Calculated properties

Task: estimate the r²SCAN+rVV10 result for BaAs2Se4 (space group P21/c).
Answer: shear modulus 15 GPa and Young's modulus 39 GPa

Q: What does r²SCAN give for Cu2GeTe3 (space group Cc)?
A: The shear modulus is 26 GPa and the Young's modulus is 67 GPa.

Task: estimate the r²SCAN+rVV10 result for Ga2TeS5 (space group P1).
Answer: shear modulus 11 GPa and Young's modulus 29 GPa

Q: What does r²SCAN give for CsGdMgS3 (space group Cmcm)?
A: The shear modulus is 17 GPa and the Young's modulus is 42 GPa.

Task: estimate the r²SCAN result for SrZrN2 (space group R-3m).
Answer: shear modulus 117 GPa and Young's modulus 283 GPa

Q: What does r²SCAN+U give for NiS2O6F2 (space group P-3)?
A: The shear modulus is 16 GPa and the Young's modulus is 35 GPa.

Q: What does r²SCAN give for cubic ScN (spin-unpolarized)?
A: The shear modulus is 169 GPa and the Young's modulus is 401 GPa.

Task: estimate the r²SCAN result for HoPd2Al3 (space group P6/mmm).
Answer: shear modulus 73 GPa and Young's modulus 184 GPa

Q: What does r²SCAN+U give for Sr3MnTi2O9 (space group P-3m1)?
A: The shear modulus is 124 GPa and the Young's modulus is 305 GPa.

Task: estimate the r²SCAN result for Mn2OsGe5 (space group P-4n2).
Answer: shear modulus 69 GPa and Young's modulus 168 GPa

Q: What does r²SCAN give for Mg2Zr5O12 (space group P1)?
A: The shear modulus is 83 GPa and the Young's modulus is 217 GPa.

Task: estimate the r²SCAN result for LaMgAg (space group P-62m).
Answer: shear modulus 14 GPa and Young's modulus 38 GPa

Task: estimate the r²SCAN result for NiCuGa4 (space group I4/mcm).
Answer: shear modulus 30 GPa and Young's modulus 81 GPa

Task: estimate the r²SCAN result for Ta4NbC4 (space group I4/m).
Answer: shear modulus 180 GPa and Young's modulus 445 GPa

Q: What does r²SCAN+rVV10 give for Ba3Ag2S4 (space group C2/m)?
A: The shear modulus is 24 GPa and the Young's modulus is 63 GPa.

Task: estimate the r²SCAN+rVV10 result for La4ZnSe3 (space group I4/mmm).
Answer: shear modulus 35 GPa and Young's modulus 90 GPa